Computed values

Formula  Space group  Theory  Effective mass of electrons [m0]
LiSn2F5  Cc  r2SCAN  0.74
NaNi2CoF8  Cmmm  r2SCAN+U  6.10